DFT results

Sr2Sc (I4/mmm) by MACE-MPA-0 (machine-learned potential) => formation enthalpy 0.27 eV per atom
Mo4SnGeC2 (P-6m2) by DFT-HSE06 (remark: doubtful: it includes the strain energy of another functional's geometry) => formation enthalpy -0.03 eV per atom
TaS (P-6m2) by rSCAN (remark: doubtful: it includes the strain energy of another functional's geometry) => formation enthalpy -0.85 eV per atom
CaAuGaAl2 (I4mm) by MS2 => formation enthalpy -0.56 eV per atom